Formula, Symmetry, Theory, Result
C16H16O3, P-1, r2SCAN+rVV10 shifted to the HSE06 gap, refractive index at 589 nm in a direction 34° from the a axis 1.66; refractive index at 589 nm at 28° to the c axis 1.81; index of refraction at 31° to the b-axis for a wavelength of 589 nm 1.86
Tm2O2CN2, P-3m1, r2SCAN shifted to the HSE06 gap, "real part of the refractive index at 589 nm with the electric field perpendicular to c 1.85; n (E ∥ c, λ = 589 nm) 2.22"